DFT results

## Cl substituting for Al at the metastable form of the coincidence interface of Al-terminated θ-CuAl2(001) with Ta-terminated WC-type TaN(0001), most stable site, one solute atom per 1.08 nm², matched at 3:15 surface cells, rotated by 15°, TaN strained by 0.1% and -3.7%
DFT-r2SCAN results
remark: an idealized interface, with no sites tried inside the TaN; the clean interface may be only metastable
minimum Cl-Ta distance from the solute: 2.43 angstrom
minimum Cl-Al distance from the solute: 2.94 angstrom
minimum Cl-N distance from the solute: 3.24 angstrom
Bader charge of the Cl solute: -0.85 e
Voronoi cell volume of the Cl solute: 18.9 Å³